Simulation summary

HSE03 gives Sc2H3P3O9 in P63/m (+1.2% biaxial strain in the (0001) plane) a theoretical smallest direct gap of 6.376 eV.

DFT (PBEsol) predicts that PtCuOSe in R3m has a formation enthalpy of -0.14 eV/atom.

PBE+D3(BJ) predicts that CuBiTe<sub>2</sub> in P-4m2, no. 115 has a formation enthalpy of 0.18 eV/atom. In experiments on CuBiTe2 (phase not stated), the formation enthalpy is -61.3 kJ/mol (298 K, EMF).

PET-MAD-S 1.6 (machine-learned potential) gives ordered In<sub>0.5</sub>Ga<sub>0.5</sub>N in P3m1, no. 156 a lowest optical-branch frequency at the BZ center (negative for an imaginary mode) of 111.0 1/cm.